Calculated properties

[r2SCAN with a full core hole] amorphous In-Zn oxide (In:Zn = 1:5), O atom (neighbours Zn at 1.94 Å (which has 4 O), Zn at 1.98 Å (4 O), Zn at 2.02 Å (5 O), In at 2.13 Å (5 O)), defect-free, quenched sample 2, 1 eV broadening, energy scale calibrated to ZnO's measured peak (remark: such values missed their lab check; a learned potential made the glass): onset of the O K-edge absorption (where the cross-section reaches 0.25 Mb) = 532.06 eV, centroid of the O K-edge absorption (over 528 to 548 eV) = 538.72 eV, peak energy of the O K-edge absorption (1st of 3 peaks) = 535.3 eV, peak energy of the O K-edge absorption (2nd of 3 peaks) = 538.7 eV, peak energy of the O K-edge absorption (3rd of 3 peaks) = 544.2 eV
[r²SCAN] W [Im-3m, #229], ordered alloy with copper at a site fraction x = 1/16 on the tungsten sublattice, neutral W15Cu cell of symmetry Pm-3m, in tension along [100], other stresses relaxed: transverse strain (perpendicular to the load and to [010], at 13.8% tensile strain) = -4.4 %, transverse strain (perpendicular to the load and to [010], at 15% tensile strain) = -4.9 %, transverse strain (perpendicular to the load and to [010], at 16.2% tensile strain) = -5.4 %, transverse strain (perpendicular to the load and to [010], at 17.5% tensile strain) = -5.9 %